First-principles data

With DFT (r2SCAN), we obtain for Zr$_{3}$Tl [Pm$\bar{3}$m] an energy of formation of -0.15 eV per atom.
With DFT (r2SCAN), we obtain for NaNbSi2O7·3H2O [P1] an energy above competing phases of 30 meV/atom and a cohesive energy of 5.00 eV/atom.
Calculations on YIrP [Pnma] with DFT (r2SCAN) yield a share of sunlight that a flat surface absorbs of 55 %, a plasmonic quality −ε1/ε2 at 633 nm of 0.00, a reflectance at 633 nm of 46 %, a transmittance of daylight through a film 10 nm thick of 31 % and a contrast of the reflectance between polarisations at 633 nm of 4 points.
With DFT-PBEsol, we obtain for AlB$_{3}$ [R$\bar{3}$m] a logarithmic mean energy of the phonons that couple of 55.2 meV, a London penetration depth without defects of 36 nm, a coherence length without defects of 54 nm, a spread of the superconducting gap over the Fermi surface of 80 % and a product of λ and the phonons' mean square energy of 3117 meV².
With DFT (r2SCAN), we obtain for CaSb$_{2}$S$_{4}$ [R$\bar{3}$m] a density of 3.91 g/cm³, an energy above competing phases of 93 meV/atom and a cohesive energy of 3.55 eV/atom.
With r2SCAN+rVV10, we obtain for CdI2-type silicon disulfide a density of 2.79 g/cm³, an energy above competing phases of 98 meV/atom and a cohesive energy of 4.31 eV/atom. In the lab, SiS2 (Ibam) shows a cohesive energy of 4.21 eV per atom (heats of formation). In the lab, SiS2 (orthorhombic, Ibam) shows a density of 2.02 g/cm³.
Calculations on Li2PtSn [P42/mmc] with DFT (r2SCAN) yield a net moment of 0.00 μB per atom.
Calculations on ScSbO4 [Cmmm] (temperature: 300) with DFT (r2SCAN) yield a share of the heat-carrying phonons' scattering that is by four-phonon collisions at 300 K by the Boltzmann equation in r2SCAN of 4 % and a free path beyond which half of the heat is carried at 300 K by the Boltzmann equation in r2SCAN of 63.5 nm.
With DFT (r2SCAN), we obtain for Na$_{2}$PtH$_{2}$ [I4/mmm] a net moment of 0.00 μB per atom.
With HSE06+D3, we obtain for Cd$_{2}$SBr$_{2}$ [I$\bar{4}$m2] a volume of 29.1 Å³ per atom.
With an optimally tuned hybrid (PBE-based, with a spin-orbit correction), we obtain for HfSn$_{2}$SeS$_{5}$ [P3m1] a calculated excess of the least direct gap over the band gap, by the optimally tuned hybrid of 0.84 eV.
Calculations on Sr$_{2}$SbBr [R$\bar{3}$m] with G0W0 with spin-orbit coupling yield a calculated band gap of 1.85 eV.
Calculations on K2PtC6Sb2 [P-3m1] with DFT-PBEsol yield a phonon-limited resistivity at 300 K along the best direction of 15.71 μΩ cm, a ratio of the highest to the lowest resistivity by direction of 40.82, a phonon-limited resistivity at 77 K by Ziman's formula of 3.93 μΩ cm, a rise of the phonon-limited resistivity with temperature at 300 K of 0.446 % per K, a Drude lifetime of the electrons at 300 K of 19.1 fs and a plasma energy in PBEsol of 3.32 eV.
With r2SCAN, of the electrons alone, at long wavelengths, we obtain for SnGe$_{2}$Te$_{3}$ [P3m1] a birefringence of 0.618 and a refractive index of 6.280.
With DFT (r2SCAN), we obtain for KCa$_{3}$(CO$_{3}$)$_{2}$F$_{3}$ [P321] a volume of 13.3 Å³ per atom.
Calculations on KLiTe [P4/nmm] (carriers: electrons) with a thermal average over PBEsol's bands (fitted to HSE06's, with spin-orbit coupling) yield an electrons' conductivity mass on HSE06's bands of 0.268 mₑ.
With DFT (r2SCAN), we obtain for Ti$_{2}$CH$_{3}$ [P$\bar{3}$m1] a volume of 7.0 Å³ per atom.
Calculations on Na$_{4}$Sb(PO$_{4}$)$_{3}$ [R32] with r2SCAN, of the electrons alone, at long wavelengths yield a birefringence of 0.016 and a refractive index of 1.583.
Calculations on rubidium tetrachloroplatinate [P4/mmm] with G₀W₀@r2SCAN (with r2SCAN's spin-orbit coupling added) yield a calculated least direct gap by G0W0 with spin-orbit coupling of 4.53 eV and a calculated excess of the least direct gap over the band gap by G0W0 with spin-orbit coupling of 0.00 eV.
With DFT (r2SCAN), we obtain for Cs$_{2}$PtHgCd [Immm] a volume of 34.4 Å³ per atom.
With DFT (LDA), we obtain for Sc$_{2}$PI$_{2}$ [P$\bar{3}$m1] a volume of 24.9 Å³ per atom.
Calculations on GaWN$_{3}$ [Cc] with DFT (r2SCAN) yield a volume of 16.6 Å³ per atom.
With r2SCAN+rVV10, we obtain for RbCuAu$_{2}$ [P6/mmm] a share of sunlight that a flat surface absorbs of 38 %, a plasmonic quality −ε1/ε2 at 633 nm of 1.15 and a reflectance at 633 nm of 50 %.
With anisotropic Eliashberg theory in r2SCAN, we obtain for half-Heusler ZrRuSb a superconducting temperature by anisotropic Eliashberg theory in r2SCAN of 7.5 K.